First-principles data

compound & space group & functional & result \\
\hline
Cu2ZnSiTe2Se2 & C2, no. 5 & r²SCAN & Zn NQCC (absolute value) 5.52 MHz; highest nuclear quadrupole resonance frequency of zinc 1.66 MHz; principal EFG component Vzz at the Si site 0.37 ×10²¹ V/m²; EFG asymmetry parameter η at the Si site 0.89; principal EFG component Vzz at the Te site 41.2 ×10²¹ V/m²; EFG asymmetry parameter η at the Te site 0.42 \\
Sr2BiPdO6 & P21/c, no. 14 & r²SCAN & average Bader volume per Sr atom 16.2 Å^3; average Bader volume per Bi atom 13.3 Å^3; average Bader volume per Pd atom 11.4 Å^3; average Bader volume per O atom 13.3 Å^3 \\
KFeMo2O8 & C2/c & r²SCAN+U & compression modulus 28 GPa \\
MgRh6SiAs3 & P-6m2 & r²SCAN & minimum Rh–As interatomic distance 2.41 Å; minimum Rh–Si interatomic distance 2.47 Å; minimum Mg–As interatomic distance 2.95 Å \\
La3NiAg & C2/m, no. 12 & r²SCAN & reflectance at 450 nm 53 %; reflectance at 550 nm 57 %; reflectance at 633 nm 62 %; reflectance at 650 nm 62 % \\
Sn3Se3S & P21/m, no. 11 & r²SCAN+rVV10 & elastic modulus c11 40.8 GPa; elastic modulus c12 28.7 GPa; elastic modulus c13 16.3 GPa; elastic modulus c22 92.1 GPa; elastic modulus c23 30.8 GPa; elastic modulus c33 54.6 GPa \\
C6H16Cl2N2 & P21/c, no. 14 & r²SCAN+rVV10 & electron density-of-states effective mass 1.9 m_e; CB effective density of states at room temperature 6.7e+19 per cm³; energy separation between the two lowest conduction bands 0.00 eV; hole effective mass 3.7 m_e; DOS effective mass m*_DOS (holes) 6.4 m_e; NV (300 K) 4e+20 per cm³ \\
MnAu4Sn & P4/mmm, no. 123 & r²SCAN & distance between nearest gold atoms 2.72 Å; minimum Mn–Au interatomic distance 2.77 Å; minimum Au–Sn interatomic distance 2.93 Å \\
MnIBr & P21/c & r²SCAN+U+rVV10 & size of the spin moment per manganese atom with spin-orbit interaction included 4.56 μ_B \\
NbSn & P213, no. 198 & r²SCAN & calculated band gap with SOC 0.00 eV \\
Dy3BeCrS7 & P63, no. 173 & r²SCAN & effective mass of holes in the a–b plane 1.2 m_e; hole mass parallel to the c-axis 0.73 m_e \\
Ca2Pd3GaGe4 & P-4m2, no. 115 & r²SCAN & elastic modulus c11 120 GPa; elastic modulus c12 60.0 GPa; elastic modulus c13 85.6 GPa; elastic modulus c33 140 GPa; elastic modulus c66 22.2 GPa \\
ScPaBr6 & C2/m, no. 12 & r²SCAN+rVV10 shifted to the HSE06 gap & calculated offset of the absorption onset above the band gap 0.02 eV; direct absorption onset at α = 10 μm⁻¹ 1.11 eV; ideal solar cell efficiency for a 0.5 μm thick absorber with direct absorption only 30.9 % \\
ScInF6 & R-3 & r²SCAN & effective mass of holes in the a–b plane 10 m_e; hole mass parallel to the c-axis 6.8 m_e \\
ordered YSe0.5S0.5 & R3m, no. 160 & r²SCAN & compression modulus 89 GPa \\
Sn5Te7 & P-3m1, no. 164 & r²SCAN+rVV10 & average Bader volume per Sn atom 23.7 Å^3; average Bader volume per Te atom 37.4 Å^3 \\